Co monomer on a monolayer of Pd strained pseudomorphically to Cu(100); r2SCAN+rVV10 (remark: not checked against measurements; a lower route may have been missed; the adatom is partly embedded, or the surface buckles under it; probably depends on the cell's size; the added element's arrangement is assumed); lowest hopping diffusion barrier 0.566 eV